According to optB88-vdW//r2SCAN+rVV10, the reaction C6H6N* + H2O → aniline + OH* at a full inhibitor layer of aniline (bound by aniline + OH* → C6H6N* + H2O; 4.2 per nm²) on amorphous HfO₂ with 6.7 OH/nm² (1.19 nm² surface unit cell) (remark: r2SCAN+rVV10 missed its lab check on layers' densities and losses; one patch of a glass that a learned potential made) has a reaction energy (from the separated reactants to the adsorbed products) of -0.66 eV, a reaction energy (from the separated reactants to the separated products) of -0.03 eV and a desorption energy of the gaseous product of 0.64 eV.

At the transition-state theory on r2SCAN+rVV10 level, the reaction Ru(cymene)(chd) → C16H21Ru* + H* (by C-H scission, and then H2O leaves to the gas, taking the surface's OH with it; Ru(cymene)(chd) = (1,3-cyclohexadiene)(p-cymene)ruthenium) on (0001) surface of wurtzite CoO bearing 5.7 bridging OH groups per square nanometre, representing cobalt native oxide (at a gas pressure of 10 Pa, in a 1.40 nm² simulation cell) (remark: this method missed its lab check on sticking probabilities; a lower path may exist; an upper limit; with estimated vibrations) shows a log10 of the net rate per site in s⁻¹, ignoring competing reactions (150 °C) of -5.4, a log10 of the net rate per site in s⁻¹, ignoring competing reactions (250 °C) of -4.1, a log10 of the net rate per site in s⁻¹, ignoring competing reactions (350 °C) of -3.4 and a log10 of the net rate per site in s⁻¹, ignoring competing reactions (450 °C) of -3.0.

According to HSE06-D3(BJ)//r2SCAN+rVV10, the reaction N-H* + HfCl4 → N-HfCl3* + HCl at a full inhibitor layer of pinacolborane (bound by HBpin + H* → BC6H12O2* + H2; 1.7 per nm²) on non-crystalline Si₃N₄ with 4.3 surface NH₂ and 4.3 surface NH per square nanometer (1.16 nm² surface unit cell) (remark: not checked against measurements; its edge-sharing tetrahedra may be unusually reactive; one patch of a glass that a learned potential made; the slab has a lower form) has a reaction energy (from the separated reactants to the adsorbed products) of -0.93 eV.

At the r2SCAN+rVV10 level, the reaction O-H* + MoCl5 → O-MoCl4* + HCl at a full inhibitor layer of trimethoxy(propyl)silane (bound by Si(nPr)(OMe)3 + H* → SiC5H13O2* + CH4O; 1.6 per nm²), less one molecule per cell, on amorphous Ta₂O₅ with 4.7 OH/nm² (1.27 nm² surface unit cell) (remark: one patch of a glass that a learned potential made; the slab has a lower form) shows a Bader charge of the reacting O atom at the transition state of -1.11 e, a Bader charge of the reacting H atom at the transition state of 0.52 e, a Bader charge of the reacting Mo atom at the transition state of 2.21 e and a Bader charge of the reacting Cl atom at the transition state of -0.54 e.

At the rev-vdW-DF2//r2SCAN+rVV10 level, the reaction Si-H* + Ru(tmm)(CO)3 → Si-Ru(CO)3(tmm·H)* (Ru(tmm)(CO)3 = tricarbonyl(trimethylenemethane)ruthenium) at a full inhibitor layer of butanethiol (bound by BuSH + NH2* → C4H9S* + NH3; 3.4 per nm²), less one molecule per cell, on 2×1 reconstruction of Si(100) with one NH₂ and one H coadsorbed on each dimer and NH₂ at the same end of every dimer in a row (1.18 nm² surface unit cell) (remark: not checked against measurements) shows a reaction energy (from the separated reactants to the adsorbed products) of -0.01 eV.

According to transition-state theory on optB88-vdW//r2SCAN+rVV10, the reaction Ru(tmm)(CO)3 → Ru(tmm)(CO)2* + CO (Ru(tmm)(CO)3 = tricarbonyl(trimethylenemethane)ruthenium) at a full inhibitor layer of 3-hexyne (bound by hexyne + H* → C6H11*; 2.7 per nm²) on native oxide of molybdenum, modeled as amorphous MoO₃ with 4.1 OH per nm² (at a gas pressure of 10 Pa, in a 1.46 nm² simulation cell) (remark: not checked against measurements; an unconfirmed saddle; one patch of a glass that a learned potential made; with estimated vibrations) has a log10 of the net rate per site in s⁻¹, ignoring competing reactions (150 °C) of -14.2, a log10 of the net rate per site in s⁻¹, ignoring competing reactions (250 °C) of -11.4 and a log10 of the net rate per site in s⁻¹, ignoring competing reactions (350 °C) of -9.5.

According to transition-state theory on optB88-vdW//r2SCAN+rVV10, the reaction [C6H6N]* + Ru(acac)2(CO)2 → acac* + [C6H6N]Ru(acac)(CO)2 (Ru(acac)2(CO)2 = bis(acetylacetonato)dicarbonylruthenium) at a full inhibitor layer of aniline (bound by aniline → C6H6N* + ½ H2; 5.4 per nm²), less one molecule per cell, on Cu (111), bare (at a gas pressure of 10 Pa, in a 1.48 nm² simulation cell) (remark: not checked against measurements; a surface atom is drawn up, over an unknown barrier; an inhibitor lifts off the surface, over an unknown barrier; from a constrained structure, not a true saddle; the final products' energy is unknown; with estimated vibrations) has a log10 of the net rate per site in s⁻¹, ignoring competing reactions (150 °C) of -26.4, a log10 of the net rate per site in s⁻¹, ignoring competing reactions (250 °C) of -21.7 and a log10 of the net rate per site in s⁻¹, ignoring competing reactions (350 °C) of -18.5.

According to transition-state theory on r2SCAN+rVV10, the reaction [C4H12NSi]* + CoCp(CO)2 → [C4H12NSi]Co(C5H5)(CO)* + CO (CoCp(CO)2 = dicarbonyl(cyclopentadienyl)cobalt) at a full inhibitor layer of bis(dimethylamino)dimethylsilane (bound by SiMe2(NMe2)2 + H* → SiC4H12N* + C2H7N; 2.1 per nm²), less one molecule per cell, on amorphous SiO2 with 4.1 OH per nm² (1.45 nm² cell, gas at 10 Pa) (remark: not checked against measurements; one patch of a glass that a learned potential made; the reference layer relaxed to a lower form; the slab has a lower form; with estimated vibrations) has a log10 of the net rate per site in s⁻¹, ignoring competing reactions (150 °C) of -15.3, a log10 of the net rate per site in s⁻¹, ignoring competing reactions (250 °C) of -12.4 and a log10 of the net rate per site in s⁻¹, ignoring competing reactions (350 °C) of -10.5.

According to r2SCAN+rVV10, an inhibitor layer of acetone (bound by acetone → C3H5O* + ½ H2) on clean TiN(100) surface (1.78 nm² surface unit cell) (remark: this method missed its lab check on layers' densities and losses) has a saturation coverage (until sites run out or further molecules gain over 0.5 eV less than the first) of 3.4 molecules per nm².

According to transition-state theory on rev-vdW-DF2//r2SCAN+rVV10, H2O adsorbed on a full inhibitor layer of pyridine (bound by pyridine → C5H4N* + H*; 3.8 per nm²) on bare C54-TiSi2(001) (1.57 nm² cell) (remark: r2SCAN+rVV10 missed its lab check on layers' densities and losses; the slab has a lower form) has a log10 of the rate constant of molecular desorption in s⁻¹ (150 °C) of 12.7.

According to transition-state theory on optB88-vdW//r2SCAN+rVV10, the reaction O-H* + InMe3 → O-InMe2* + CH4 (InMe3 = trimethylindium) at a full inhibitor layer of aniline (bound by aniline + OH* → C6H6N* + H2O; 4.5 per nm²), less one molecule per cell, on amorphous Al2O3 with 7.2 OH per nm² (1.11 nm² cell, gas at 10 Pa) (remark: not checked against measurements; one patch of a glass that a learned potential made; the slab has a lower form; with estimated vibrations) has a Arrhenius activation energy of the reaction from the adsorbed state (250 °C) of 1.39 eV, a log10 of the rate constant of the reaction from the adsorbed state in s⁻¹ (250 °C) of -0.2, a log10 of the reverse rate constant in s⁻¹ (250 °C) of -4.0 and a log10 of the reaction probability per collision (250 °C) of -9.3.

At the transition-state theory on rev-vdW-DF2//r2SCAN+rVV10 level, the reaction RuO3(OH)* + H2 → (RuO3(OH)·H2)* (with its H-H bond parted) on disordered RuO2 layer on Ru(0001), with 3.8 OH per nm² (a model of ruthenium's native oxide), carrying the product of O-H* + RuO4 → O-RuO3(OH)* (1.57 nm² cell, gas at 10 Pa) (remark: not checked against measurements; its electronic state is in doubt; one patch of a glass that a learned potential made; the reference surface relaxed to a lower form; the surface rearranged as it relaxed) shows a log10 of the net rate per site in s⁻¹, ignoring competing reactions (150 °C) of -8.2, a log10 of the net rate per site in s⁻¹, ignoring competing reactions (250 °C) of -6.2, a log10 of the net rate per site in s⁻¹, ignoring competing reactions (350 °C) of -4.8 and a log10 of the net rate per site in s⁻¹, ignoring competing reactions (450 °C) of -3.8.